Computed values

formula & space group & case & functional & result \\
\hline
2H-AlN & - & C–Ca complex ($\mathrm{C_{N}}$–$\mathrm{Ca_{Al}}$), charge -1, spin 1/2, about C3v symmetry, nucleus: Ca with 3 N at 2.19 to 2.20 Å and 1 C at 2.25 Å, part of the defect, 2.25 Å from the atom with the most spin & PBEsol on HSE06 geometries & ⁴³Ca quadrupolar coupling constant C$_{Q}$ -4.01 MHz; spin density integrated over the atom's Voronoi cell 0.085 electrons \\
wurtzite GaN & P63mc & Ca on Ga's site next to Ca on Ga's site, charge -1, spin 1/2, about Cs symmetry, nucleus: Ca with 4 N at 2.20 to 2.24 Å, part of the defect, 2.24 Å from the atom with the most spin & hybrid DFT (HSE06) & ⁴³Ca quadrupolar coupling constant C$_{Q}$ -3.10 MHz; electric field gradient asymmetry parameter 0.61; spin density integrated over the atom's Voronoi cell 0.037 electrons; PAW-sphere s spin population of the atom 0.006 electrons; N$_{p}$↑ − N$_{p}$↓ in the atom's PAW sphere 0.009 electrons; d-orbital spin population in the atom's PAW sphere 0.023 electrons \\
alpha-Al$_{2}$O$_{3}$ & - & Ca–vacancy complex ($\mathrm{Ca_{Al}}$–$\mathrm{v_{O}}$), charge 0, spin 1/2, about C1 symmetry, nucleus: Ca with 5 O at 2.09 to 2.44 Å, part of the defect, 3.03 Å from the atom with the most spin & PBEsol on HSE06 geometries & ⁴³Ca quadrupolar coupling constant C$_{Q}$ -4.61 MHz; spin density integrated over the atom's Voronoi cell 0.182 electrons \\